Ta2Zr4CN5 (P3m1) (on the lattice of Ta2Mo4CN5) was studied in PBE, where its density of states N(E) averaged over approximately EF ± 0.4 eV equals 0.440 states/eV per atom.